DFT results

We ran r2SCAN+rVV10 on NiCp2 adsorbed on Si(100)-(2×1), with one OH and one H on each dimer, and every OH on the same side of the row (molecular adsorption, coverage 0.85 nm⁻²) (remark: at best metastable, as a reacted form is lower in r2SCAN+rVV10) and found that its deformation energy of the surface is 0.05 eV, its deformation energy of the adsorbate is 0.01 eV, its interaction energy between the distorted adsorbate and distorted surface is -0.66 eV and its dispersion component of the adsorption energy from the nonlocal correlation functional is -0.40 eV.
We ran r2SCAN+rVV10 on Si2H6 adsorbed on α-cristobalite SiO2(101) with 4.9 single silanols per nm² (coverage 0.61 per nm², intact) and found that its deformation energy of the surface is 0.01 eV, its deformation energy of the adsorbate is 0.00 eV, its interaction energy between the distorted adsorbate and distorted surface is -0.36 eV and its dispersion component of the adsorption energy from the nonlocal correlation functional is -0.22 eV.
We ran r2SCAN+rVV10 on aniline adsorbed on bare α-Al2O3(0001) (coverage 0.73 per nm², intact) and found that its deformation energy of the surface is 0.51 eV, its deformation energy of the adsorbate is 0.09 eV, its interaction energy between the distorted adsorbate and distorted surface is -2.85 eV and its dispersion component of the adsorption energy from the nonlocal correlation functional is -0.49 eV.
When InCp adsorbed on hydroxylated β-Ga2O3(010), with 5.8 terminal OH and 5.8 bridging OH per nm² (coverage 0.73 per nm², intact) is calculated with r2SCAN+rVV10, the deformation energy of the surface is 0.12 eV, the deformation energy of the adsorbate is 0.02 eV, the interaction energy between the distorted adsorbate and distorted surface is -0.93 eV and the dispersion component of the adsorption energy from the nonlocal correlation functional is -0.42 eV.